Q: What does CCSD(T)//ωB97X-D3(BJ) give for the gas-phase dissociative electron attachment e⁻ + BMe3(NCMe) → BMe2(NCMe) + CH3⁻ (NCMe: acetonitrile) (remark: not checked against measurements)?
A: The thermodynamic threshold energy at 0 K is 2.71 eV.

Task: estimate the ωB97M-V/SMD//B3LYP-D4 result for the aqueous oxidation of the Si-Ge bond of SiH2F-GeH3 (a cluster model of SiGe) by HO2⁻ (3 further explicit waters, etchant at 1 mol/L, multistep oxidation) (remark: this method missed its lab check).
Answer: relative Gibbs energy of the pre-reactive complex (25 °C, separated reactants as zero) 23.0 kJ mol⁻¹, G_rel of the intermediate (adduct, 25 °C, separated reactants as reference) -38.5 kJ mol⁻¹, Gibbs free energy of TS2 (Ge–O bond formation, Si–Ge and O–O bond cleavage) relative to the separated reactants at 25 °C -2.2 kJ mol⁻¹ and ΔG of the product complex vs. separated reactants (25 °C) -476.0 kJ mol⁻¹

Q: What does HSE06 + Boltzmann transport with a constant mean free path give for cubic LuH2 (r2SCAN structure) (remark: the same calculation in r2SCAN missed its lab check)?
A: The apparent carrier concentration from the magnitude of the mean Hall coefficient at 295 K is 48.0 ×10²² cm⁻³ and the Hall mobility at 295 K normalized to a 1 nm mean free path is 0.0936 cm² V⁻¹ s⁻¹.

Q: What does harmonic transition-state theory on r2SCAN+rVV10//rev-vdW-DF2 give for the transfer of one hydrogen atom from CH3C(CH3)NC* to the surface, leaving CH3C(CH2)NC*, on Ni/Si-terminated NiSi(111) with Si preadsorbed at an areal density of 13.0 nm⁻² (1.16 nm² cell) (remark: the same calculation in rev-vdW-DF2 missed its lab check on clean surfaces' barriers)?
A: The log10 of the forward rate constant in s⁻¹ at 200 °C is 2.9, the log10 of the forward rate constant in s⁻¹ at 300 °C is 4.5 and the log10 of the forward rate constant in s⁻¹ at 400 °C is 5.6.

Task: estimate the rev-vdW-DF2 result for the reaction AlH(N(CH3)2)2* → Al(N(CH3)2)2* + H* on Al/Rh-terminated RhAl(110).
Answer: transition-state Al–H bond length for the bond being broken 2.58 angstrom, ν‡ (magnitude of the imaginary frequency, fixed slab) 354 cm⁻¹, q_Bader(ads) at the TS 0.23 e and ZPE(TS) − ZPE(reactant state) -0.09 eV

Task: estimate the HSE result for a single I atom adsorbed on a suspended 2H-WS2 monolayer (remark: such sites, shapes and spins missed their lab check).
Answer: N_↑ − N_↓ (q = +1) 0.0 μB, shortest I–S bond length, charge state +1 2.40 angstrom, Δz of I above the outermost atomic plane (q = +1) 2.32 angstrom, I Bader charge, charge state +1 0.26 e, N_↑ − N_↓ (q = 0) 1 μB and shortest I–S bond length, charge state 0 2.96 angstrom

Task: estimate the rev-vdW-DF2 result for an adsorbed OH layer on Si-terminated h-MoSi2(10-11) (1.07 nm² cell) (remark: not checked against measurements; lies above a mixture of thinner and denser layers in rev-vdW-DF2).
Answer: E_form per adsorbate (mean, 5.6 nm⁻², reference states H2O(g), H2(g)) -1.05 eV

Q: What does ωB97M-V/SMD//B3LYP-D4 give for the aqueous cleavage of the Ge-Ge bond of GeH(GeH3)F-GeH3 (a cluster model of germanium) by OH⁻ (3 further explicit waters, etchant at 1 mol/L, associative path) (remark: this method missed its lab check; no saddle was found, so a constrained structure stands in for it)?
A: The electronic energy of the first transition state (Ge-O bond formation) relative to the separated reactants is -25.8 kJ mol⁻¹ and the ΔEel(TS2, Ge–Ge cleavage) vs. separated reactants is -9.8 kJ mol⁻¹.

Q: What does RPBE on r2SCAN+rVV10 geometries give for Re single atom on pristine InSe monolayer, free-standing (remark: not checked against measurements; may not be converged; a trap on the path costs more to leave)?
A: The trans-sheet penetration energy barrier measured from the as-landed position is 0.13 eV.

Q: What does PBEsol (partly with r2SCAN force constants) + T-matrix and Boltzmann transport give for fluorine incorporated on the oxygen sublattice (F_O) in ZnInGaO4 [R3m, No. 160] (ordered model, (1 Ga + 3 Zn)-coordinated O site, charge +1, no free-carrier scattering, 1e20 defects/cm³, 300 K, relaxation-time approximation) (remark: the same calculation in r2SCAN missed its lab check on dopants that give free carriers; the defect's scattering is probably a little low; the real, disordered material conducts heat much less well)?
A: The upper cutoff frequency for 50% of the cumulative phonon thermal conductivity is 1.4 THz and the Λph at 50% cumulative κph is 220 nm.

Task: estimate the DD-PBE0 on HSE06 geometries result for a hydrogen–fluorine defect pair (H_i–F_O) in HfZrO4 [Pc, No. 7] (polar orthorhombic phase, Hf and Zr in alternate (001) planes, charge +1, spin 1/2, on the O site with 1 Hf and 2 Zr at a mean 2.11 Å, about C1 symmetry, nucleus: Zr with 7 O at 2.07 to 2.21 Å, 3.34 Å from the atom with the most spin) (remark: not checked against measurements; this charge is never the stable one).
Answer: CQ(⁹¹Zr) 14.7 MHz

Q: What does CCSD(T)//ωB97X-D3(BJ) give for gaseous POI (name: iodooxophosphorus) (remark: not checked against measurements)?
A: The vertical ionization energy is 10.01 eV, the IP_ad is 9.64 eV, the EA (vertical) is 1.36 eV, the electron affinity (adiabatic) is 1.71 eV and the anion vertical electron detachment energy (VEDE) is 1.86 eV.

Task: estimate the rev-vdW-DF2 result for cyclopentadienyl on the Rh(211) surface (1.78 nm² cell) (remark: a forced packing, past saturation).
Answer: electron work function at a surface coverage of 5.1 nm⁻² 4.27 eV and mean net charge per adsorbate from Bader analysis, coverage 5.1 per nm² -0.25 e

Q: What does r2SCAN+rVV10 give for the reaction O-H* + SiH3(NSi2H6) → O-SiH3* + disilazane on amorphous SiO2 surface with an OH density of 4.1 nm⁻² (1.45 nm² cell) (remark: one patch of a glass that a learned potential made; the slab has a lower form)?
A: The Si–O bond length of the newly formed bond in the product is 1.66 angstrom and the H–O bond length of the newly formed bond in the product is 0.97 angstrom.

Task: estimate the HSE result for Tc replacing Ga in GaN (most stable geometry for each charge state) (remark: not checked against measurements).
Answer: ΔE^f (q = +1, EF = Ev, hydrostatic, ΔV/V0 = -1.5%) 63 meV, ΔE^f (q = +1, EF = Ev, hydrostatic, ΔV/V0 = +1.5%) -60 meV, strain-induced shift in formation energy under -2% in-plane biaxial strain on (001), q = +1, EF = E_VBM 244 meV, strain-induced shift in formation energy under +2% in-plane biaxial strain on (001), q = +1, EF = E_VBM -101 meV, formation energy at -1% strain under [100] uniaxial stress relative to the unstrained crystal, charge state +1, energetically most favourable orientation, Fermi level at the valence band maximum 68 meV and formation energy at +1% strain under [100] uniaxial stress relative to the unstrained crystal, charge state +1, energetically most favourable orientation, Fermi level at the valence band maximum -14 meV

Q: What does r²SCAN give for the nitrogen-on-oxygen substitutional defect in amorphous indium-gallium-zinc oxide (In:Ga:Zn molar ratio of 2:1:1) (at an O site originally bonded to In at 2.10 Å, In at 2.17 Å, In at 2.19 Å, In at 2.38 Å) (remark: a learned potential made the glass; not checked against measurements, and a related check on crystals missed; one site in one model; includes a lasting rearrangement of the glass)?
A: The (+1/-1) charge transition level above the VBM is 0.54 eV.